{"compound": "Ge3MgO12Zn5", "space_group": "P1", "method": "DFT (r2SCAN)", "average distance d_avg from Mg to the 4 nearest atoms [Å]": 1.947}
{"compound": "CdMgO3Zn", "space_group": "Cmc21", "method": "DFT-PBEsol", "average distance d_avg from Mg to the 4 nearest atoms [Å]": 1.979}